According to vdW-DF2, SnWS₂Te₂ (space group #1) has a density of states within about 0.4 eV of the Fermi level of 0.358 states/eV per atom.

According to MACE-MPA-0 (machine-learned potential), Zn₃Au₂Nb (space group #123) has a lowest optical phonon at the zone centre (negative if imaginary) of 43.35 cm⁻¹.

According to r²SCAN+rVV10, a two-dimensional structure of MnAs₂F₁₂ (space group #2) (1L) has a mean distance to the nearest neighbour of 1.764 Å, a height between the outermost atoms of 6.950 Å, a lattice constant a of 4.866 Å and a lattice constant b of 5.298 Å.

At the LDA level, gallium-site aluminum in GaIn₂Sb₃ (space group #4) (1 of 4 replaced) (remark: doubtful: it includes the strain energy of another functional's geometry) shows a substitution energy of -0.13 eV.